We ran HSE06 on r²SCAN geometries on an H atom (of a hydroxyl; nearest O at 0.986 and 1.79 Å; its O has Zn at 1.94 Å (which has 4 O), In at 2.14 Å (6 O), Zn at 2.14 Å (5 O)) at interstitial H (charge +1; as a hydroxyl; nearest metals In at 2.4 Å, Zn at 2.5 Å, Zn at 2.6 Å, In at 2.6 Å and Ga at 2.7 Å) in InGaZnO4 in the amorphous phase (remark: such values missed their lab check, which had only other elements; a learned potential made the glass) and found that its quadrupolar coupling C_Q(²H) is 0.228 MHz and its EFG asymmetry parameter η is 0.09.